SiH(NMe2)3 adsorbed on amorphous SiO2 with 4.1 OH per nm², molecular adsorption, coverage 0.69 nm⁻² by r2SCAN+rVV10 (remark: one small patch, and a learned potential made the glass; the surface is metastable, as it has a lower form) -> shortest H-bond distance r(H···N), surface O-H donor 1.69 Å, largest change in Si–N bond distance upon adsorption 0.033 Å, largest change in C–N bond distance upon adsorption 0.020 Å, largest change in Si–H bond distance upon adsorption -0.010 Å